Relaxed structures from a DFT study of interstitial Li at the perfect screw dislocation in GaP (F-43m)

They can include metastable forms and reference structures, such as a clean host or a free molecule. Learned potentials proposed many of the starting structures, and made any amorphous part.

The defect in the dipole's cell (Ga288LiP288, charge +2), relaxed in r2SCAN:
577
Lattice="20.4179 -18.8984 1.9269 19.8643 18.8984 -1.9277 0 0 15.4207" pbc="T T T"
Ga 28.946 9.841 -0.94
P 13.31 8.983 -0.716
P 26.704 9.104 -0.729
Ga 13.304 6.624 -0.645
Ga 15.534 9.785 -0.573
Ga 24.45 13.037 -0.577
P 17.794 5.889 -0.483
P 24.478 5.948 -0.543
Ga 20.013 6.699 -0.468
P 20.006 9.059 -0.51
Ga 22.23 9.867 -0.548
P 15.533 12.147 -0.54
P 22.224 12.23 -0.49
Ga 17.753 12.956 -0.456
Ga 17.82 3.531 -0.34
P 17.733 15.316 -0.313
Ga 19.944 16.137 -0.288
Ga 39.16 0.387 0.021
P 19.874 18.492 -0.029
Ga 5.566 0.46 0.095
P 24.705 -3.513 0.383
Ga 13.574 -2.842 0.369
Ga 28.902 0.494 0.373
P 5.476 2.807 0.371
Ga 34.597 3.477 0.407
Ga 26.928 -2.702 0.472
P 32.37 2.64 0.562
Ga 7.701 3.555 0.61
Ga 11.35 -6.051 0.741
P 11.393 -3.733 0.661
P 7.702 5.927 0.714
P 29.224 -6.678 0.816
Ga 30.082 6.688 0.862
P 30.083 9.049 0.939
Ga 9.933 6.669 1.031
P 9.939 9.037 0.952
P 9.089 -6.698 1.07
Ga 31.444 -5.911 1.155
P 31.424 -3.511 1.246
Ga 27.81 3.663 1.247
P 27.83 5.993 1.161
Ga 12.179 9.78 1.166
Ga 25.587 9.889 1.238
P 12.236 2.679 1.295
P 14.437 5.857 1.325
P 25.59 12.254 1.306
Ga 6.768 -2.661 1.448
Ga 16.661 6.657 1.423
Ga 23.359 6.732 1.394
P 16.656 9.018 1.371
P 23.358 9.092 1.363
Ga 18.879 9.825 1.419
Ga 14.407 12.93 1.373
P 4.555 -3.497 1.517
Ga 33.671 -2.81 1.522
P 10.302 -0.551 1.503
P 25.615 2.797 1.52
Ga 14.45 3.494 1.471
P 21.138 5.921 1.467
P 18.87 12.186 1.467
Ga 21.091 12.995 1.461
P 18.946 2.742 1.622
Ga 21.156 3.562 1.607
P 21.06 15.354 1.614
P 33.533 -0.457 1.831
Ga 12.439 0.354 1.847
Ga 25.585 0.431 1.824
P 23.409 -0.381 1.912
Ga 2.201 0.422 1.924
Ga 19.021 0.389 1.903
Ga 35.782 0.361 1.928
P 16.82 -0.434 1.951
P 6.687 -0.323 2.003
P 19.228 -16.155 2.202
Ga 21.443 -15.336 2.217
P 21.335 -3.547 2.206
Ga 16.883 -2.791 2.193
Ga 23.546 -2.73 2.247
P 14.671 -3.604 2.316
P 35.733 2.708 2.289
Ga 4.363 3.586 2.31
P 21.418 -12.976 2.353
Ga 16.941 -12.247 2.395
Ga 23.641 -12.173 2.426
P 16.933 -9.884 2.447
Ga 19.158 -9.078 2.4
P 19.147 -6.715 2.353
Ga 14.682 -5.964 2.445
Ga 21.368 -5.908 2.359
P 14.713 -13.055 2.488
P 23.638 -9.808 2.456
P 25.866 -6.639 2.515
P 28.128 -3.483 2.53
Ga 10.196 -2.799 2.498
Ga 25.863 -9.004 2.586
P 8.825 2.887 2.623
Ga 31.23 3.506 2.623
Ga 12.459 -9.107 2.651
P 12.46 -6.752 2.667
Ga 28.106 -5.866 2.689
P 31.224 5.871 2.721
Ga 8.744 0.565 2.895
Ga 28.951 9.857 2.916
Ga 28.867 0.585 2.966
P 11.079 5.871 3.023
P 32.602 -6.76 3.077
Ga 7.964 -5.86 3.057
P 28.969 2.902 3.129
Ga 11.077 3.498 3.122
Ga 26.708 6.741 3.138
P 13.299 9.016 3.143
P 26.712 9.1 3.135
P 7.987 -3.483 3.218
Ga 30.341 -2.815 3.245
Ga 13.306 6.648 3.213
P 24.483 5.952 3.313
P 20.004 9.052 3.344
Ga 15.529 9.797 3.282
Ga 22.228 9.86 3.306
P 15.522 12.16 3.315
Ga 24.448 13.028 3.273
P 34.815 -3.607 3.429
Ga 24.493 3.596 3.439
P 17.788 5.878 3.372
Ga 20.008 6.691 3.387
P 22.223 12.221 3.363
Ga 17.745 12.964 3.401
Ga 3.408 -2.723 3.501
P 15.587 2.702 3.456
Ga 17.807 3.517 3.516
P 17.718 15.325 3.545
Ga 37.029 -2.792 3.553
P 22.284 2.779 3.551
Ga 19.932 16.143 3.573
P 26.809 -0.332 3.749
P 3.267 -0.377 3.834
P 20.148 -0.405 3.848
P 36.969 -0.435 3.796
Ga 15.627 0.356 3.821
Ga 22.335 0.425 3.819
Ga 39.174 0.388 3.845
P 19.849 18.498 3.839
P 13.382 -0.458 3.92
Ga 5.447 0.428 3.916
Ga 32.6 0.363 3.9
P 22.567 -16.122 4.123
P 18.008 -3.58 4.132
Ga 20.218 -2.762 4.107
Ga 18.093 -15.378 4.157
P 24.694 -3.5 4.233
Ga 13.523 -2.808 4.224
P 5.488 2.799 4.228
P 18.069 -13.017 4.302
Ga 20.293 -12.207 4.288
P 20.284 -9.843 4.33
P 22.501 -6.673 4.31
Ga 18.03 -5.941 4.275
Ga 26.908 -2.677 4.305
P 30.467 -0.563 4.252
Ga 34.605 3.5 4.278
P 24.761 -12.953 4.359
Ga 15.816 -9.107 4.391
Ga 22.509 -9.038 4.368
P 15.811 -6.747 4.358
Ga 24.726 -5.868 4.4
P 32.385 2.684 4.448
Ga 13.596 -12.264 4.46
Ga 26.985 -12.168 4.53
P 13.593 -9.908 4.53
P 26.985 -9.808 4.535
P 11.278 -3.508 4.497
Ga 7.69 3.673 4.506
Ga 11.3 -5.902 4.59
P 7.685 6.004 4.582
P 29.23 -6.701 4.674
Ga 30.078 6.679 4.712
Ga 29.221 -9.064 4.755
P 9.942 9.047 4.809
P 30.081 9.042 4.788
P 9.08 -6.674 4.931
Ga 9.937 6.683 4.885
Ga 31.492 -6.061 5.002
P 27.842 5.941 5.032
P 31.539 -3.74 5.081
Ga 27.829 3.58 5.137
Ga 12.179 9.786 5.054
Ga 25.579 9.889 5.089
P 12.224 2.631 5.18
P 14.431 5.839 5.177
Ga 23.356 6.728 5.248
P 16.654 9.014 5.221
P 23.354 9.088 5.219
P 25.575 12.247 5.164
Ga 14.406 12.927 5.244
Ga 6.787 -2.698 5.277
Ga 14.443 3.47 5.334
P 21.136 5.921 5.322
Ga 16.656 6.65 5.277
Ga 18.879 9.824 5.271
P 18.873 12.187 5.317
Ga 21.096 12.998 5.312
P 4.562 -3.512 5.365
Ga 33.722 -2.845 5.376
P 25.613 2.812 5.376
Ga 8.716 0.523 5.513
P 18.946 2.742 5.473
Ga 21.157 3.563 5.458
P 21.07 15.36 5.462
P 33.789 -0.487 5.7
P 16.82 -0.44 5.747
Ga 19.015 0.387 5.726
Ga 25.682 0.467 5.65
P 6.578 -0.372 5.79
P 23.478 -0.367 5.764
Ga 2.193 0.422 5.81
Ga 35.941 0.365 5.787
Ga 12.349 0.318 5.915
Ga 16.876 -2.795 6.033
P 19.228 -16.157 6.051
Ga 21.442 -15.342 6.067
P 14.666 -3.611 6.139
P 21.346 -3.538 6.068
Ga 23.558 -2.718 6.108
P 35.761 2.706 6.14
P 21.419 -12.981 6.206
P 19.152 -6.709 6.213
Ga 21.374 -5.902 6.218
Ga 4.36 3.586 6.15
Ga 16.946 -12.238 6.253
Ga 23.642 -12.176 6.281
P 16.937 -9.876 6.307
P 23.633 -9.814 6.31
Ga 19.162 -9.072 6.259
Ga 14.681 -5.97 6.285
P 14.72 -13.038 6.354
Ga 25.862 -9.027 6.436
P 25.854 -6.662 6.363
P 28.088 -3.519 6.355
P 8.82 2.762 6.413
Ga 12.456 -9.111 6.473
P 12.453 -6.751 6.462
Ga 28.085 -5.886 6.532
P 30.451 -0.586 6.536
Ga 31.196 3.511 6.498
Ga 10.196 -2.893 6.566
P 31.209 5.876 6.581
Ga 28.946 9.841 6.769
Ga 7.944 -5.873 6.924
Ga 30.337 -2.913 6.888
P 10.288 -0.569 6.908
P 11.065 5.865 6.873
P 32.597 -6.753 6.991
P 28.966 2.787 7.039
Ga 11.038 3.498 6.952
Ga 26.7 6.751 6.973
P 13.31 8.983 6.995
P 26.705 9.102 6.981
P 7.947 -3.511 7.104
Ga 13.304 6.623 7.066
Ga 15.534 9.785 7.137
Ga 24.45 13.036 7.132
P 17.794 5.889 7.227
P 24.481 5.95 7.167
Ga 20.014 6.698 7.242
P 20.007 9.059 7.2
Ga 22.231 9.867 7.161
P 15.533 12.147 7.171
P 22.224 12.229 7.22
P 34.81 -3.612 7.317
Ga 3.422 -2.715 7.349
P 15.613 2.709 7.316
Ga 24.49 3.593 7.304
Ga 17.753 12.956 7.254
Ga 37.022 -2.795 7.425
P 22.279 2.779 7.405
Ga 17.821 3.531 7.37
P 17.733 15.316 7.398
Ga 19.944 16.137 7.423
Ga 32.511 0.323 7.541
P 3.349 -0.365 7.693
P 20.125 -0.4 7.695
P 26.706 -0.378 7.661
P 36.964 -0.441 7.712
Ga 15.788 0.366 7.67
Ga 22.331 0.423 7.652
Ga 39.16 0.387 7.732
P 19.874 18.492 7.681
P 13.639 -0.485 7.755
Ga 5.566 0.46 7.805
Ga 28.834 0.536 7.823
P 22.56 -16.12 7.981
Ga 18.107 -15.368 8.014
P 17.994 -3.573 7.985
Ga 20.206 -2.757 7.958
Ga 20.298 -12.205 8.142
Ga 18.021 -5.935 8.13
P 24.702 -3.515 8.091
Ga 13.574 -2.841 8.08
P 5.476 2.807 8.081
Ga 34.594 3.473 8.117
P 18.077 -13.011 8.156
P 24.763 -12.951 8.218
P 20.287 -9.844 8.185
Ga 15.807 -9.101 8.247
Ga 22.511 -9.04 8.224
P 15.799 -6.738 8.214
P 22.502 -6.677 8.166
Ga 26.924 -2.71 8.18
Ga 13.583 -12.248 8.318
Ga 24.726 -5.878 8.254
P 32.368 2.632 8.272
Ga 7.701 3.556 8.32
Ga 26.982 -12.148 8.415
P 13.574 -9.882 8.386
P 26.986 -9.791 8.404
P 11.393 -3.733 8.372
P 7.701 5.927 8.424
P 29.223 -6.678 8.526
Ga 11.35 -6.051 8.452
Ga 29.228 -9.05 8.614
Ga 30.083 6.692 8.572
P 30.084 9.052 8.65
Ga 9.933 6.669 8.741
P 9.939 9.037 8.662
P 9.089 -6.698 8.78
Ga 31.444 -5.914 8.864
P 27.83 6.004 8.877
Ga 12.179 9.78 8.877
Ga 25.587 9.89 8.946
P 31.425 -3.516 8.953
P 12.236 2.679 9.005
Ga 27.828 3.676 8.96
P 14.437 5.857 9.035
P 25.59 12.255 9.016
Ga 16.661 6.657 9.133
Ga 23.359 6.733 9.102
P 16.656 9.018 9.082
P 23.358 9.093 9.074
Ga 18.879 9.825 9.128
Ga 14.407 12.93 9.084
P 4.555 -3.498 9.227
Ga 33.671 -2.811 9.233
Ga 6.768 -2.661 9.158
P 10.302 -0.551 9.213
P 25.626 2.812 9.23
Ga 14.45 3.494 9.181
P 21.139 5.922 9.177
P 18.87 12.186 9.177
Ga 21.091 12.995 9.171
P 18.947 2.743 9.332
Ga 21.157 3.562 9.315
P 21.06 15.354 9.324
P 33.53 -0.459 9.538
Ga 25.592 0.453 9.537
P 23.421 -0.377 9.628
Ga 2.2 0.422 9.634
Ga 12.439 0.355 9.556
Ga 19.023 0.389 9.61
Ga 35.78 0.36 9.637
P 16.821 -0.433 9.661
P 6.687 -0.322 9.714
P 19.228 -16.155 9.912
Ga 21.443 -15.337 9.927
P 21.338 -3.545 9.916
Ga 16.884 -2.791 9.903
P 14.672 -3.603 10.026
Ga 23.55 -2.728 9.957
P 35.733 2.707 9.999
Ga 4.363 3.586 10.02
P 21.418 -12.976 10.063
Ga 16.94 -12.248 10.105
Ga 23.64 -12.173 10.136
Ga 19.158 -9.078 10.111
P 19.148 -6.714 10.063
Ga 21.369 -5.907 10.069
P 14.712 -13.057 10.197
P 16.933 -9.884 10.157
P 23.637 -9.808 10.166
P 25.865 -6.641 10.224
Ga 14.683 -5.963 10.155
P 28.122 -3.487 10.24
Ga 10.197 -2.798 10.209
Ga 25.862 -9.006 10.296
P 8.825 2.887 10.334
Ga 31.224 3.499 10.331
Ga 12.46 -9.106 10.362
P 12.461 -6.751 10.377
Ga 28.104 -5.87 10.399
Ga 28.929 0.534 10.416
P 31.222 5.867 10.429
Ga 8.744 0.566 10.605
Ga 28.951 9.86 10.626
P 11.079 5.871 10.733
P 32.602 -6.76 10.788
Ga 7.964 -5.859 10.767
P 28.966 2.861 10.842
Ga 11.076 3.498 10.832
Ga 26.703 6.752 10.843
P 26.711 9.108 10.847
P 7.987 -3.483 10.928
Ga 30.335 -2.829 10.946
Ga 13.306 6.649 10.923
P 13.299 9.016 10.854
P 24.482 5.957 11.025
Ga 15.529 9.797 10.992
Ga 22.228 9.861 11.016
P 15.523 12.16 11.026
Ga 24.448 13.028 10.983
P 34.815 -3.607 11.14
Ga 24.493 3.601 11.144
P 17.787 5.878 11.082
Ga 20.008 6.691 11.096
P 20.004 9.052 11.054
P 22.223 12.222 11.073
Ga 17.746 12.964 11.111
Ga 3.409 -2.723 11.211
P 15.587 2.702 11.165
Ga 17.807 3.517 11.226
Ga 37.029 -2.793 11.264
P 22.285 2.782 11.262
P 17.718 15.325 11.256
Ga 19.932 16.143 11.283
P 3.267 -0.377 11.544
P 36.967 -0.435 11.506
P 26.843 -0.326 11.465
Ga 15.626 0.357 11.53
Ga 22.33 0.428 11.523
P 19.848 18.498 11.549
P 13.382 -0.457 11.629
P 20.146 -0.405 11.558
Ga 5.447 0.428 11.626
Ga 32.602 0.366 11.61
Ga 39.173 0.388 11.556
P 22.567 -16.122 11.833
P 18.009 -3.58 11.842
Ga 20.218 -2.762 11.816
Ga 18.094 -15.379 11.867
P 24.696 -3.5 11.944
Ga 13.523 -2.808 11.934
P 30.463 -0.565 11.931
P 5.488 2.799 11.938
P 18.069 -13.017 12.012
Ga 20.293 -12.207 11.998
P 20.284 -9.843 12.04
P 22.501 -6.672 12.021
Ga 18.03 -5.941 11.985
Ga 26.91 -2.68 12.022
Ga 34.608 3.501 11.988
P 24.761 -12.953 12.07
Ga 15.816 -9.108 12.101
Ga 22.51 -9.038 12.078
P 15.811 -6.748 12.068
Ga 24.727 -5.869 12.11
Ga 13.595 -12.267 12.168
Ga 26.985 -12.168 12.241
P 13.592 -9.91 12.24
P 26.985 -9.809 12.246
P 11.278 -3.507 12.207
P 32.387 2.685 12.156
Ga 7.69 3.673 12.216
Ga 11.3 -5.901 12.3
P 7.685 6.004 12.292
P 29.23 -6.702 12.384
Ga 30.088 6.683 12.419
Ga 29.221 -9.065 12.466
P 9.942 9.047 12.52
P 30.082 9.044 12.498
P 9.081 -6.672 12.641
Ga 9.937 6.683 12.596
Ga 31.491 -6.059 12.712
P 27.844 5.963 12.74
P 31.536 -3.736 12.79
Ga 27.822 3.622 12.842
Ga 12.179 9.788 12.765
Ga 25.577 9.893 12.801
P 12.223 2.631 12.89
P 14.431 5.839 12.887
P 16.655 9.014 12.932
P 23.353 9.089 12.93
P 25.575 12.249 12.875
Ga 6.787 -2.697 12.987
Ga 14.443 3.47 13.044
P 21.135 5.922 13.032
Ga 16.656 6.65 12.987
Ga 23.353 6.73 12.959
Ga 18.879 9.824 12.981
P 18.874 12.187 13.027
Ga 14.406 12.927 12.954
Ga 21.096 12.999 13.023
P 4.562 -3.511 13.075
Ga 33.721 -2.845 13.086
Li 28.512 0.81 13.099
P 25.61 2.813 13.086
Ga 8.716 0.523 13.223
P 18.944 2.743 13.183
Ga 21.154 3.564 13.167
P 21.07 15.36 13.172
P 33.785 -0.485 13.413
Ga 19.01 0.387 13.435
Ga 25.639 0.459 13.366
P 6.578 -0.372 13.501
P 16.818 -0.44 13.456
P 23.457 -0.377 13.476
Ga 2.192 0.422 13.52
Ga 35.94 0.365 13.497
Ga 12.349 0.318 13.626
Ga 16.875 -2.795 13.743
P 19.228 -16.157 13.761
Ga 21.442 -15.342 13.777
P 14.666 -3.611 13.849
P 21.344 -3.54 13.779
Ga 23.558 -2.729 13.822
P 21.419 -12.981 13.916
P 19.152 -6.71 13.923
Ga 21.374 -5.904 13.928
P 35.761 2.706 13.85
Ga 4.36 3.586 13.861
Ga 16.947 -12.238 13.963
Ga 23.642 -12.176 13.991
P 16.937 -9.876 14.018
P 23.634 -9.814 14.02
Ga 19.162 -9.072 13.969
Ga 14.681 -5.97 13.996
P 14.72 -13.039 14.064
Ga 25.862 -9.027 14.146
P 25.854 -6.662 14.074
P 28.087 -3.52 14.068
P 8.82 2.762 14.123
Ga 12.457 -9.11 14.182
P 12.453 -6.751 14.172
Ga 28.086 -5.889 14.244
Ga 31.2 3.511 14.203
Ga 10.196 -2.893 14.276
P 30.45 -0.58 14.276
P 31.21 5.874 14.29
Ga 7.944 -5.872 14.635
Ga 30.335 -2.915 14.599
P 10.288 -0.569 14.619
P 11.065 5.865 14.583
P 32.596 -6.751 14.701
P 28.972 2.754 14.746
Ga 11.038 3.498 14.662
Ga 26.695 6.755 14.689
P 7.947 -3.51 14.815
P 34.81 -3.611 15.027
P 15.612 2.709 15.026
Ga 24.485 3.592 15.02
Ga 37.022 -2.795 15.135
Ga 3.422 -2.715 15.06
P 22.275 2.778 15.114
Ga 32.521 0.335 15.26
P 3.349 -0.365 15.403
P 20.117 -0.402 15.403
P 26.741 -0.362 15.369
P 36.964 -0.441 15.422
Ga 15.787 0.366 15.381
Ga 22.318 0.424 15.368
P 13.638 -0.485 15.466
P 22.56 -16.12 15.692
Ga 18.108 -15.368 15.724
P 17.992 -3.574 15.695
Ga 20.204 -2.759 15.669
Ga 18.021 -5.936 15.84
P 18.077 -13.011 15.867
P 24.763 -12.951 15.928
Ga 20.298 -12.205 15.852
P 20.288 -9.843 15.895
Ga 22.512 -9.04 15.934
P 15.798 -6.739 15.924
P 22.503 -6.676 15.877
Ga 13.585 -12.249 16.028
Ga 15.807 -9.102 15.958
Ga 24.729 -5.877 15.966
Ga 26.983 -12.148 16.125
P 13.574 -9.883 16.096
P 26.987 -9.791 16.114
Ga 29.228 -9.05 16.325
